Simulation summary

| crystal | symmetry | theory | remark | result |
|---|---|---|---|---|
| EuAl2Br8 (europium aluminum bromide) | P2/c | HSE06 hybrid DFT | - | computed least direct gap 3.66 eV |
| Ba7SbSe5 | Cmcm | HSE06 hybrid DFT | - | computed least direct gap 0.16 eV |
| SmEr3S6 (samarium erbium sulfide) | P2_1/m | HSE06 hybrid DFT | 4f levels left out | computed least direct gap 1.83 eV |
| K3LiPu2O9 (potassium lithium plutonium oxide) | P-3m1 | HSE06 hybrid DFT | - | computed least direct gap 2.71 eV |
| C13H20BNO2 | P-1 | HSE06 hybrid DFT | - | computed least direct gap 5.07 eV; computed band gap with spin-orbit coupling 5.07 eV |
| LiMgAlF6 (lithium magnesium aluminum fluoride) | P321 | HSE06 hybrid DFT | - | computed least direct gap 10.38 eV; computed band gap with spin-orbit coupling 10.38 eV |
| TlVCl3 (thallium vanadium chloride) | P6_3/mmc | r²SCAN+U+rVV10 | - | computed least direct gap 2.79 eV; computed band gap with spin-orbit coupling 2.29 eV |
| KTbP2O7·2H2O | P2_1/c | HSE06 hybrid DFT | 4f levels left out | computed least direct gap 6.88 eV |